When an O atom (bonded to 2 Ga and 2 Zn; 3.89 Å from the defect) at interstitial H (charge -1; as a hydroxyl; nearest metals Zn at 2.4 Å, Zn at 2.5 Å, Ga at 2.6 Å, Ga at 2.7 Å and Zn at 2.7 Å) in amorphous Ga-Zn oxide (Ga:Zn = 1:1) is calculated with DFT-r2SCAN (remark: not checked against measurements; a learned potential made the glass; metals trap two of the electrons; includes a lasting rearrangement of the glass; without the cell's charged background, about 0.2 eV higher per unit of positive charge; with the core hole its sign may differ), the ΔE_B(O 1s, initial state) with respect to the pristine-film O average is 0.24 eV and the O 1s binding energy shift in the initial-state approximation, relative to the same atom without the defect is -0.24 eV.

We ran DFT-r2SCAN on an O atom (bonded to 3 In; 3.93 Å from the defect) at interstitial H (charge +1; as a hydroxyl; nearest metals In at 2.5 Å, In at 2.6 Å, In at 2.6 Å, In at 2.7 Å and In at 3.2 Å) in amorphous indium gallium zinc oxide with an atomic ratio of In:Ga:Zn = 10:1:1 (remark: not checked against measurements; a learned potential made the glass; without the cell's charged background, about 0.2 eV higher per unit of positive charge; with the core hole its sign may differ) and found that its ΔE_B(O 1s, initial state) with respect to the pristine-film O average is 0.25 eV and its O 1s binding energy shift in the initial-state approximation, relative to the same atom without the defect is 0.19 eV.

When an O atom (bonded to 4 In; 3.08 Å from the defect) at interstitial H (charge -1; as H on metal; nearest metals In at 1.9 Å, In at 2.1 Å, In at 2.9 Å, In at 3.3 Å and In at 3.4 Å) in amorphous In2O3 is calculated with DFT-r2SCAN (remark: not checked against measurements; a learned potential made the glass; usually not the lowest form at this charge; without the cell's charged background, about 0.2 eV higher per unit of positive charge; with the core hole its sign may differ), the ΔE_B(O 1s, initial state) with respect to the pristine-film O average is -0.05 eV and the O 1s binding energy shift in the initial-state approximation, relative to the same atom without the defect is 0.06 eV.

When an O atom (bonded to 1 In and 3 Zn; 3.36 Å from the defect) at interstitial H (charge +1; as a hydroxyl; nearest metals Zn at 2.3 Å, Zn at 2.5 Å, Zn at 2.5 Å, Zn at 2.5 Å and In at 2.6 Å) in amorphous ternary oxide containing indium and zinc in a mole ratio of 1 to 3 is calculated with DFT-r2SCAN (remark: not checked against measurements; a learned potential made the glass; without the cell's charged background, about 0.2 eV higher per unit of positive charge; with the core hole its sign may differ), the ΔE_B(O 1s, initial state) with respect to the pristine-film O average is 0.13 eV and the O 1s binding energy shift in the initial-state approximation, relative to the same atom without the defect is 0.34 eV.

When an O atom (bonded to 3 Ga; 2.70 Å from the defect) (the higher in shift of 2 such) at interstitial H (charge -1; as H on metal; nearest metals Ga at 1.6 Å, Ga at 2.0 Å, Ga at 2.7 Å, Ga at 2.9 Å and Ga at 2.9 Å) in amorphous Ga2O3 is calculated with DFT-r2SCAN (remark: not checked against measurements; a learned potential made the glass; usually not the lowest form at this charge; without the cell's charged background, about 0.2 eV higher per unit of positive charge; with the core hole its sign may differ), the ΔE_B(O 1s, initial state) with respect to the pristine-film O average is -0.06 eV and the O 1s binding energy shift in the initial-state approximation, relative to the same atom without the defect is -0.19 eV.

We ran DFT-r2SCAN on an O atom (bonded to 3 Ga; 2.98 Å from the defect) at interstitial H (charge -1; as H on metal; nearest metals Ga at 1.6 Å, Ga at 2.0 Å, Ga at 2.5 Å, Ga at 3.1 Å and Zn at 3.4 Å) in amorphous ternary oxide containing gallium and zinc in a mole ratio of 2 to 1 (remark: not checked against measurements; a learned potential made the glass; usually not the lowest form at this charge; without the cell's charged background, about 0.2 eV higher per unit of positive charge; with the core hole its sign may differ) and found that its ΔE_B(O 1s, initial state) with respect to the pristine-film O average is 0.82 eV and its O 1s binding energy shift in the initial-state approximation, relative to the same atom without the defect is 0.00 eV.

We ran DFT-r2SCAN on an O atom (bonded to 1 In and 2 Ga; 2.95 Å from the defect) (the higher in shift of 2 such) at an O vacancy holding one H (charge +1; as H on metal; the missing O was bonded to 2 In and 1 Ga; nearest metals Ga at 1.9 Å, In at 2.7 Å, Ga at 3.0 Å, Ga at 3.2 Å and In at 3.2 Å) in amorphous ternary oxide containing indium and gallium in a mole ratio of 1 to 2 (remark: not checked against measurements; a learned potential made the glass; without the cell's charged background, about 0.2 eV higher per unit of positive charge; with the core hole its sign may differ) and found that its ΔE_B(O 1s, initial state) with respect to the pristine-film O average is 0.29 eV and its O 1s binding energy shift in the initial-state approximation, relative to the same atom without the defect is -0.04 eV.

When an O atom (bonded to 2 Ga and 1 Zn; 3.45 Å from the defect) at interstitial H (charge +1; as a hydroxyl; nearest metals Zn at 2.5 Å, In at 2.7 Å, Zn at 3.0 Å, Zn at 3.1 Å and Ga at 3.4 Å) in amorphous InGaZnO4 of low density (5.24 g/cm³) is calculated with DFT-r2SCAN (remark: not checked against measurements; a learned potential made the glass; includes a lasting rearrangement of the glass; without the cell's charged background, about 0.2 eV higher per unit of positive charge; with the core hole its sign may differ), the ΔE_B(O 1s, initial state) with respect to the pristine-film O average is 0.11 eV and the O 1s binding energy shift in the initial-state approximation, relative to the same atom without the defect is 0.12 eV.

We ran DFT-r2SCAN on an O atom (bonded to 1 In, 1 Ga and 1 Zn; to 1 In, 1 Ga and 2 Zn without the defect; 1.99 Å from the defect) at an O vacancy (charge +2; the missing O was bonded to 1 In and 3 Ga; nearest metals Ga at 2.1 Å, Ga at 2.2 Å, Ga at 2.3 Å, In at 2.5 Å and Ga at 3.1 Å) in amorphous indium gallium zinc oxide with an atomic ratio of In:Ga:Zn = 1:4:1 (remark: not checked against measurements; a learned potential made the glass; includes a lasting rearrangement of the glass; without the cell's charged background, about 0.2 eV higher per unit of positive charge; with the core hole its sign may differ) and found that its ΔE_B(O 1s, initial state) with respect to the pristine-film O average is 0.19 eV and its O 1s binding energy shift in the initial-state approximation, relative to the same atom without the defect is 0.18 eV.

When an O atom (bonded to 2 In and 1 Ga; 2.87 Å from the defect) at interstitial H (charge -1; as H on metal; nearest metals Zn at 1.7 Å, In at 2.0 Å, Ga at 3.0 Å, In at 3.3 Å and Zn at 3.4 Å) in amorphous indium gallium zinc oxide with an atomic ratio of In:Ga:Zn = 3:2:1 is calculated with DFT-r2SCAN (remark: not checked against measurements; a learned potential made the glass; usually not the lowest form at this charge; includes a lasting rearrangement of the glass; without the cell's charged background, about 0.2 eV higher per unit of positive charge; with the core hole its sign may differ), the ΔE_B(O 1s, initial state) with respect to the pristine-film O average is 0.37 eV and the O 1s binding energy shift in the initial-state approximation, relative to the same atom without the defect is -0.16 eV.

We ran DFT-r2SCAN on an O atom (bonded to 1 In and 2 Ga; 3.38 Å from the defect) at an O vacancy holding two H (charge +2; as one H on metal and a hydroxyl; the missing O was bonded to 2 In and 2 Ga; nearest metals Ga at 1.9 Å, Ga at 2.4 Å, In at 2.5 Å, In at 3.0 Å and In at 3.4 Å) in amorphous In-Ga-Zn oxide (In:Ga:Zn = 2:3:1) (remark: not checked against measurements; a learned potential made the glass; without the cell's charged background, about 0.2 eV higher per unit of positive charge; with the core hole its sign may differ) and found that its ΔE_B(O 1s, initial state) with respect to the pristine-film O average is -0.27 eV and its O 1s binding energy shift in the initial-state approximation, relative to the same atom without the defect is 0.23 eV.

We ran DFT-r2SCAN on an O atom (bonded to 3 In and 1 Zn; 3.40 Å from the defect) at an O vacancy with one H 4.0 Å away (charge -1; as H on metal; the missing O was bonded to 2 In and 2 Zn; the metals nearest to the vacant site are Ga at 1.6 Å, In at 1.6 Å, Zn at 2.1 Å, Ga at 3.2 Å and Zn at 3.4 Å) in amorphous indium gallium zinc oxide with an atomic ratio of In:Ga:Zn = 3:1:1 (remark: not checked against measurements; a learned potential made the glass; it may ionize in a larger cell; metals trap two of the electrons, and in HSE06 such forms are almost never as stable as charge +1; without the cell's charged background, about 0.2 eV higher per unit of positive charge; with the core hole its sign may differ) and found that its ΔE_B(O 1s, initial state) with respect to the pristine-film O average is -0.58 eV and its O 1s binding energy shift in the initial-state approximation, relative to the same atom without the defect is -0.26 eV.